At the r2SCAN+D3(BJ) level, a neutral gallium vacancy (V$_{\mathrm{Ga}}$) (next to 1 Ga and 3 Se) in ordered GaSe$_{0.5}$S$_{0.5}$ [R-3m] (simulation box of 32 atoms) shows a mean radial shift ⟨Δr⟩ of the defect's first neighbours (negative if inward) of -0.619 angstrom and a maximum host-atom displacement of 1.171 angstrom.